{"formula": "CaNi4Zn8", "sg": "I4/mmm, tetragonal", "xc": "r2SCAN", "ρ_calc [g cm⁻³]": 7.37, "formation energy with respect to competing phases [meV per atom]": 9, "cohesive energy (E_coh) [eV atom⁻¹]": 2.77, "DOS at the Fermi level [per eV per atom]": 0.42}
{"formula": "GdGa18B5N24", "sg": "P1, triclinic", "xc": "r2SCAN", "ρ_calc [g cm⁻³]": 5.74, "formation energy with respect to competing phases [meV per atom]": 204, "cohesive energy (E_coh) [eV atom⁻¹]": 4.84}
{"formula": "TiSnWO7", "sg": "P21/c", "xc": "r2SCAN+rVV10", "ρ_calc [g cm⁻³]": 6.71, "cohesive energy (E_coh) [eV atom⁻¹]": 6.15}
{"formula": "Lu7ScHf6N14", "sg": "R-3", "xc": "r2SCAN", "ρ_calc [g cm⁻³]": 12.26, "formation energy with respect to competing phases [meV per atom]": -2, "cohesive energy (E_coh) [eV atom⁻¹]": 7.04, "DOS at the Fermi level [per eV per atom]": 0.20}
{"formula": "VP2O7", "sg": "P212121, orthorhombic", "xc": "r2SCAN", "ρ_calc [g cm⁻³]": 2.86, "formation energy with respect to competing phases [meV per atom]": 33, "cohesive energy (E_coh) [eV atom⁻¹]": 5.53}
{"formula": "LaCo3Pt2", "sg": "P6/mmm, hexagonal", "xc": "r2SCAN", "ρ_calc [g cm⁻³]": 11.65, "formation energy with respect to competing phases [meV per atom]": 240, "cohesive energy (E_coh) [eV atom⁻¹]": 5.26, "DOS at the Fermi level [per eV per atom]": 0.69}
{"formula": "Al3TaN4", "sg": "P63mc, hexagonal", "xc": "r2SCAN", "ρ_calc [g cm⁻³]": 6.27, "formation energy with respect to competing phases [meV per atom]": 173, "cohesive energy (E_coh) [eV atom⁻¹]": 6.13}
{"formula": "Ni3Cu2Ga5", "sg": "P4/mmm, tetragonal", "xc": "r2SCAN", "ρ_calc [g cm⁻³]": 8.73, "formation energy with respect to competing phases [meV per atom]": 124, "cohesive energy (E_coh) [eV atom⁻¹]": 3.81, "DOS at the Fermi level [per eV per atom]": 0.28}
{"formula": "Ni33O32", "sg": "P-42m", "xc": "r2SCAN", "ρ_calc [g cm⁻³]": 6.81, "formation energy with respect to competing phases [meV per atom]": 101, "cohesive energy (E_coh) [eV atom⁻¹]": 4.81}
{"formula": "Rh2Ge3Te3", "sg": "R-3", "xc": "r2SCAN", "ρ_calc [g cm⁻³]": 7.37, "formation energy with respect to competing phases [meV per atom]": -18, "cohesive energy (E_coh) [eV atom⁻¹]": 4.09}
{"formula": "ZnAl2As2Te", "sg": "Pmn21", "xc": "r2SCAN", "ρ_calc [g cm⁻³]": 4.46, "formation energy with respect to competing phases [meV per atom]": 29, "cohesive energy (E_coh) [eV atom⁻¹]": 3.36}
{"formula": "RbNa2Y3Hg6", "sg": "P4/nmm", "xc": "r2SCAN+rVV10", "ρ_calc [g cm⁻³]": 8.62, "formation energy with respect to competing phases [meV per atom]": 35, "cohesive energy (E_coh) [eV atom⁻¹]": 2.11, "DOS at the Fermi level [per eV per atom]": 0.58}
{"formula": "Li3Fe6Ge4", "sg": "Immm, orthorhombic", "xc": "r2SCAN", "ρ_calc [g cm⁻³]": 6.03, "cohesive energy (E_coh) [eV atom⁻¹]": 3.73, "DOS at the Fermi level [per eV per atom]": 0.572}
{"formula": "high-temperature clinoenstatite (MgSiO3)", "sg": "C2/c, monoclinic", "xc": "r2SCAN", "ρ_calc [g cm⁻³]": 3.10, "formation energy with respect to competing phases [meV per atom]": 7, "cohesive energy (E_coh) [eV atom⁻¹]": 6.04, "expt.": "MgSiO3 (phase not stated): density = 3.192 g/cm³ (298 K, monoclinic crystals)"}
{"formula": "Ga8Al8GeSi3Sb8Te4", "sg": "P222", "xc": "r2SCAN+rVV10", "ρ_calc [g cm⁻³]": 4.58, "formation energy with respect to competing phases [meV per atom]": 25, "cohesive energy (E_coh) [eV atom⁻¹]": 3.49}
{"formula": "PtWO4", "sg": "P-1, triclinic", "xc": "r2SCAN+U", "ρ_calc [g cm⁻³]": 9.53, "formation energy with respect to competing phases [meV per atom]": 153}
{"formula": "Pt2Zn", "sg": "P-3m1", "xc": "r2SCAN", "ρ_calc [g cm⁻³]": 17.19, "formation energy with respect to competing phases [meV per atom]": 51, "cohesive energy (E_coh) [eV atom⁻¹]": 4.68, "DOS at the Fermi level [per eV per atom]": 0.42}
{"formula": "Hf5BN3", "sg": "R-3m, rhombohedral", "xc": "r2SCAN", "ρ_calc [g cm⁻³]": 13.00, "formation energy with respect to competing phases [meV per atom]": 137, "cohesive energy (E_coh) [eV atom⁻¹]": 7.20, "DOS at the Fermi level [per eV per atom]": 0.43}
{"formula": "Na5InO4", "sg": "Pmmn, orthorhombic", "xc": "r2SCAN", "ρ_calc [g cm⁻³]": 3.22, "formation energy with respect to competing phases [meV per atom]": 6, "cohesive energy (E_coh) [eV atom⁻¹]": 3.48}
{"formula": "MoO3", "sg": "R-3, rhombohedral", "xc": "r2SCAN+U", "ρ_calc [g cm⁻³]": 4.43, "expt.": "MoO3 (Pnma): density = 4.7 g/cm³ (given as relative density)"}
{"formula": "Ag7Hg2", "sg": "P-3m1, trigonal", "xc": "r2SCAN", "ρ_calc [g cm⁻³]": 11.45, "formation energy with respect to competing phases [meV per atom]": 43, "cohesive energy (E_coh) [eV atom⁻¹]": 2.29, "DOS at the Fermi level [per eV per atom]": 0.27}
{"formula": "NiCuSb2", "sg": "Pnnm", "xc": "r2SCAN", "ρ_calc [g cm⁻³]": 8.36, "formation energy with respect to competing phases [meV per atom]": 47, "cohesive energy (E_coh) [eV atom⁻¹]": 3.51, "DOS at the Fermi level [per eV per atom]": 0.48}
{"formula": "Na2PtCuAl4Ge2", "sg": "P4mm, tetragonal", "xc": "r2SCAN", "ρ_calc [g cm⁻³]": 5.07, "formation energy with respect to competing phases [meV per atom]": 108, "cohesive energy (E_coh) [eV atom⁻¹]": 3.74, "DOS at the Fermi level [per eV per atom]": 0.33}
{"formula": "PtZnGe", "sg": "F-43m", "xc": "r2SCAN+rVV10", "ρ_calc [g cm⁻³]": 10.80, "formation energy with respect to competing phases [meV per atom]": 46, "cohesive energy (E_coh) [eV atom⁻¹]": 4.33, "DOS at the Fermi level [per eV per atom]": 0.38}